[DFT (r2SCAN)] Au3Zn2Al2 [C2/m]: reflectance (λ = 450 nm) = 63 %, reflectance (λ = 550 nm) = 62 %, reflectance (λ = 633 nm) = 66 %, reflectance (λ = 650 nm) = 67 %
[r2SCAN+rVV10] GaAlBi2 [I-42d]: reflectance (λ = 450 nm) = 39 %, reflectance (λ = 550 nm) = 38 %, reflectance (λ = 633 nm) = 44 %, reflectance (λ = 650 nm) = 45 %